r2SCAN+rVV10 with HSE06 band edges run on Pb(110) [Fm3̄m] contact to AlNbO₄(001) [C2/m] (remark: this method failed a lab check: a barrier's change between two metals on one substrate) finished: electron barrier = 0.389 eV, hole barrier = 4.73 eV